Simulation summary

crystal  space group  case  method  remark  result
free-standing ZrO2 slab (parent phase: antipolar orthorhombic Pbca, orientation: (001), cation layers: 6)  -  indexing cell 10.1 Å × 5.3 Å × 5.1 Å, O-to-NH substitution density of 2 per 53 Å² per side  LDA on r2SCAN+rVV10 geometries  not checked against measurements; sensitive to the arrangement of H  unsigned vacuum potential jump ΔV_vac between opposite faces 0.00 eV
cubic ZrN  Fm-3m  tensile axis ∥ [221], all other σ_ij = 0  r2SCAN  -  E_strain at tensile strain ε = 15% 245.3 meV/atom; E_strain at tensile strain ε = 17.5% 320.4 meV/atom; E_strain at tensile strain ε = 20% 399.3 meV/atom; E_strain at tensile strain ε = 22.5% 480.4 meV/atom; E_strain at tensile strain ε = 25% 562.8 meV/atom; E_strain at tensile strain ε = 27.5% 646.1 meV/atom